Computed values

[HISS] 4H-carborundum, (P_Si + Va_C) complex, C(k) and Si(k) sites, spin moment 1 μB in the +2 charge state and 0 μB in the +1 charge state, with the +1 state in a metastable geometry (remark: such barriers missed their lab check, and real ones can be far lower): Marcus barrier height for electron trapping at the defect with charge +2 = 1.86 eV, classical hole capture barrier at charge +1 from the configuration coordinate diagram = 0.33 eV, Eb (Marcus), hole capture, q = +1 = 0.32 eV
[r2SCAN meta-GGA] amorphous In-Ga-Zn oxide (In:Ga:Zn = 1:3:2), O atom (bonded to 1 In, 1 Ga and 2 Zn; 3.89 Å from the defect) at interstitial H (charge +1; as a hydroxyl; nearest metals Zn at 2.5 Å, Zn at 2.5 Å, In at 2.6 Å, In at 2.7 Å and In at 2.8 Å) (remark: not checked against measurements; a learned potential made the glass; without the cell's charged background, about 0.2 eV higher per unit of positive charge; with the core hole its sign may differ): O 1s binding energy shift in the initial-state approximation, relative to the O mean in the pristine film = 0.15 eV, defect-induced initial-state shift in the O 1s binding energy of the same atom = 0.02 eV
[r2SCAN meta-GGA] Nb atom inserted into amorphous TaB2, initially placed in the largest voids and relaxed, averaged over sites (remark: a learned potential made the glass): Bader effective charge of Nb at the easiest hop's saddle, positive for electron loss = 1.05 e, atoms-in-molecules (AIM) volume of Nb at the saddle of the easiest diffusion jump = 12.8 Å³, atomic magnetic moment of Nb at the saddle of the minimum-barrier hop = 0 μ_B, d_min(Nb–X), X = any atom, at the lowest-energy-barrier saddle point = 2.18 Å
[DD-RSH-CAM] alpha-antimony tritelluride, Ag_Sb: nearest-neighbour distance dNN of Ag (neighbour: Te), charge -2 = 2.87 Å, off-centre displacement of the Ag atom at charge -2 = 0.33 Å
[r2SCAN meta-GGA] GaN (gallium(III) nitride) (space group P63mc, #186), ordered substitutional alloy with Al occupying 1/8 of the Ga sites, wurtzite phase, neutral Ga7AlN8 cell with P3m1 symmetry, under uniaxial tensile stress in the [0001] direction: volume change at 1% tensile strain = 0.6 %, volume change at 2.5% tensile strain = 1.6 %, volume change at 5% tensile strain = 3.4 %, volume change at 7.5% tensile strain = 5.3 %, volume change at 10% tensile strain = 7.3 %, volume change at 12.5% tensile strain = 9.7 %
[r²SCAN on HSE06 geometries] m-hafnium dioxide, (La_Hf + S_O) complex, charge 0, spin 1/2, on the O site with 3 Hf at a mean 2.08 Å, about C1 symmetry, nucleus: S with 2 O at 2.32 to 2.55 Å, 3 Hf at 2.45 to 2.74 Å and 1 La at 2.94 Å, part of the defect and with the most spin (remark: this charge is never the stable one): CQ(³³S) = -28.5 MHz, ∫(ρ↑ − ρ↓) dV over the atom's Voronoi cell = 0.532 electrons
[ωB97M-V//ωB97X-D3(BJ)] gas-phase dissociative electron attachment e⁻ + Cu(hfac)2 → Cu(hfac) + hfac⁻, hfac: hexafluoroacetylacetonato (remark: not checked against measurements): thermochemical threshold at 0 K = -0.85 eV
[optB86b-vdW] heterostructure of monolayer ZrS2 on polar monolayer CuBiP2S6, ZrS2 on the polar layer's Cu-bearing face, √3×√3 on 1×1 cells twisted by 30°, polar layer strained to fit with its dipole pointing at the interface (remark: not checked against measurements; this method probably binds layers somewhat too strongly): interlayer binding energy Eb = 21.69 meV/Å²
[HSE06 hybrid DFT] (0001) Al0.25Ga0.75N capped with Al2O3, Ga atom (bonded to 3 N at 1.92 to 1.95 Å and 1 S at 2.26 Å; bonded to the added S; 1.7 Å into the Al0.25Ga0.75N from the interface at the N face (000-1) of Al0.25Ga0.75N) at an N dangling bond (backed by two Ga and one Al) with S in place of the N (charge 0; 0.6 Å into the Al0.25Ga0.75N from the interface at the N face (000-1) of Al0.25Ga0.75N) in a stack (remark: one small model of the interface; the glass has partly ordered): ground-state IAO charge of Ga = 0.73 e
[r²SCAN+rVV10] vacuum-separated Hf0.5Zr0.5O2 (001) slab containing 6 cation planes and constructed from the tetragonal structure (space group P42/nmc), indexed with a = 3.6 Å, b = 3.6 Å, c = 5.2 Å, alternating Hf/Zr layers, coverage of 4 H2O per 26 Å² surface cell on each side (remark: not checked against measurements; it may have no barrier to the lower form; some molecules are loosely bound and turn easily; sensitive to the arrangement of H; only metastable): mean Bader charge of H2O bound to no cations (at the face with the higher vacuum level) = 0.00 e, average bond length of 2-fold cation-coordinated H2O at the termination with the higher vacuum level = 2.45 Å, average Bader charge of H2O bonded to 2 cations on the surface with the higher vacuum level = -0.02 e
[PBE0-D3(BJ)//ωB97X-D3(BJ)] gas-phase dissociation LaCl3(PMe3) → LaCl2(PMe3) + Cl (remark: not checked against measurements): BDE at 0 K = 5.55 eV
[HSE06 on r²SCAN geometries] Rh atom inserted into amorphous La2Si2O7, net charge +1, Fermi energy at midgap, cell average over ground-state sites (remark: not checked against measurements; a learned potential made the glass; the glass settled further in some cells): solution energy (atomic Rh reference) = -2.88 eV
[rev-vdW-DF2] Cu(Me-amd) adsorbed on Al-terminated θ-CuAl2(001) precovered with 6.8 CH3 per nm², 1.46 nm² cell, Me-amd: N,N'-dimethylacetamidinate (remark: this method missed its lab check on clean surfaces; the surface itself rearranges; the layer rearranges into a higher form than its reference, and a lower one may exist): binding energy to the surface (negative if bound) = -3.50 eV
[r2SCAN meta-GGA] TaN (tantalum mononitride) (space group P-62m, #189), lithium hopping between interstitial positions (remark: not checked against measurements): activation energy for migration in the [001] direction = 1.12 eV, activation energy for migration in three dimensions = 2.28 eV
[HSE06 on r²SCAN geometries] a-In–Ga–Zn–O with cation ratio In:Ga:Zn = 3:1:1, nearest metal to an H on metal at interstitial H (charge -1) (remark: such values missed their lab check; a learned potential made the glass; some sites include a lasting rearrangement of the glass; most sites probably have a lower form): magnitude of the ⁶⁷Zn quadrupole coupling constant C_Q, averaged over 11 sites where the metal is Zn = 16.9 MHz, minimum magnitude of the ⁶⁷Zn quadrupolar coupling constant C_Q over 11 sites where that atom is Zn = 9.7 MHz, max abs(C_Q) of ⁶⁷Zn over 11 sites where the atom is Zn = 24.9 MHz, spread (1 s.d.) in the absolute value of the nuclear quadrupole coupling constant C_Q of ⁶⁷Zn among 11 sites where the atom is zinc = 5.1 MHz, site-averaged ⁶⁷Zn quadrupolar coupling magnitude abs(C_Q) over 7 sites bonded to 3 O and 1 H = 16.4 MHz, site-averaged ⁶⁷Zn quadrupolar coupling magnitude abs(C_Q) over 4 sites bonded to 4 O and 1 H = 17.8 MHz
[ωB97M-V/SMD//B3LYP-D4 with no outer waters] aqueous-phase [Ru(C3H4N2)2(OH)(H2O)3]2+, octahedral, doublet, ligand bound by 2 ring N, protonated at ring N ×2; ligand, in any protonation state: imidazole: Ru IAO atomic charge = 1.26 e, mean intrinsic atomic orbital charge per imidazole ligand = 0.33 e, mean q_IAO per H₂O ligand = 0.18 e, IAO partial charge of the OH ligand = -0.46 e, highest IAO charge on any H atom = 0.443 e, spin density condensed to the ruthenium atom = 0.86